Calculated properties

When a (110) film of AgBSe2 (about 8 Å thick (on the ordered crystal's own axes), with Te for the outermost Se) is calculated with DFT (LDA), the CBM depth below vacuum is 4.0 eV.
When RbZnI3(001) surface in No. 12 (17.5 Å film) is calculated with HSEsol, the CBM depth below vacuum is 2.4 eV.
We ran SCAN on the (010) surface of CaO2 in Pna21 (7.2 Å film) and found that its CBM depth below vacuum is 1.3 eV.
We ran HSE12 on a nanosheet of SnCl2 in No. 12 (2 layers) and found that its CBM depth below vacuum is 3.4 eV.
We ran HSE06+D3 on a nanosheet of AlPSiS in No. 156 (3 layers) (remark: doubtful) and found that its CBM depth below vacuum is 6.1 eV.
When a neutral Cr-on-Li antisite in a sheet of LiCrBr4 (36-atom cell) is calculated with HISS (remark: doubtful), the CBM depth below vacuum is 5.2 eV.
We ran DFT-r2SCAN on LiF2H(10-10) surface in No. 166 (5.2 Å film) and found that its CBM depth below vacuum is 1.7 eV.
We ran DFT-HSE06 on YScTe3(010) surface in No. 11 (8.4 Å film) and found that its CBM depth below vacuum is 4.5 eV.
When the (001) surface of Sr3SiO in Pnma (7.0 Å film) is calculated with DFT-PBEsol, the CBM depth below vacuum is 1.8 eV.
We ran optB88-vdW on K2LiGaAs2(110) surface in No. 64 (4.8 Å film) and found that its CBM depth below vacuum is 2.4 eV.
We ran DFT-r2SCAN on RbK3Na2As2(11-20) surface in No. 156 (5.3 Å film) and found that its CBM depth below vacuum is 1.9 eV.
We ran vdW-DF3-opt1 on a (010) thin film of YAlO3 (about 11 Å thick (on the ordered crystal's own axes)) and found that its CBM depth below vacuum is 2.7 eV.
When HgSbP(11-20) surface in No. 156 (3.8 Å film) is calculated with PBEsol+D3, the CBM depth below vacuum is 4.1 eV.
We ran DFT-HSE06 on ScSe2(001) surface in No. 12 (10.4 Å film) and found that its CBM depth below vacuum is 3.9 eV.
We ran DFT-HSE06 on the (100) surface of Cs2MoOBr5 in I4mm (3.7 Å film) and found that its CBM depth below vacuum is 3.9 eV.
We ran DFT-r2SCAN on beta-KBH4(001) surface (6.5 Å film) and found that its CBM depth below vacuum is 0.4 eV.
We ran DFT (LDA) on the (100) surface of Na2AgAsS4 in I-4 (10.5 Å film) and found that its CBM depth below vacuum is 4.3 eV.
We ran DFT-r2SCAN on GeSc2Te4(100) surface in No. 119 (14.6 Å film) and found that its CBM depth below vacuum is 4.2 eV.
When the (010) surface of SrAuSbTe3 in P21/m (8.8 Å film) is calculated with DFT-HSE06, the CBM depth below vacuum is 3.6 eV.
We ran WC on a (100) thin film of Ba2OHI (about 12 Å thick (on the ordered crystal's own axes), with Pb for the outermost Ba) and found that its CBM depth below vacuum is 2.1 eV.
When PbSnS2(010) surface in No. 12 (8.2 Å film) is calculated with DFT (LDA), the CBM depth below vacuum is 3.8 eV.
We ran DFT (LDA) on the (110) surface of RbAuC2 in P4/mmm (9.5 Å film) and found that its CBM depth below vacuum is 2.6 eV.
When the (100) surface of NaMg2AlSe4 in I-42m (9.4 Å film) is calculated with DFT-r2SCAN, the CBM depth below vacuum is 3.7 eV.
When a nanosheet of Bi2S2Te in No. 166 (3 layers) is calculated with PBEsol+D3(BJ), the CBM depth below vacuum is 4.9 eV.